Computed values

PET-MAD-S 1.6 (machine-learned potential) run on Ba6SrCa2Zn3 (space group #35), +1.5% (001) biaxial strain finished: min. optical phonon freq. at Γ (imag. as negative) = 37.64 cm-1
GGA-PBEsol run on SiGe (space group R-3m), +1% biaxial strain in the (11-20) plane finished: min. optical phonon freq. at Γ (imag. as negative) = 54.99 cm-1
GGA-PBEsol run on Ca4SeSF4 (space group C2/m) finished: min. optical phonon freq. at Γ (imag. as negative) = 106.9 cm-1, average ε∞ = 3.588, isotropically averaged refractive index n(λ → ∞) = 1.894
MACE-MPA-0 (machine-learned potential) run on Cd3ZnTe4 (space group #121) finished: min. optical phonon freq. at Γ (imag. as negative) = 36.71 cm-1
MACE-MPA-0 (machine-learned potential) run on ScNbGa (space group #129) finished: min. optical phonon freq. at Γ (imag. as negative) = 95.55 cm-1
HSE06 hybrid DFT run on MgTi2Mo (space group #123) finished: min. optical phonon freq. at Γ (imag. as negative) = 116.8 cm-1
GGA-PBEsol run on Pd2B (space group #58), -2.4% (100) biaxial strain finished: min. optical phonon freq. at Γ (imag. as negative) = 95.64 cm-1
PET-OMat-S (machine-learned potential) run on Hg2SSe (space group #31) finished: min. optical phonon freq. at Γ (imag. as negative) = 20.91 cm-1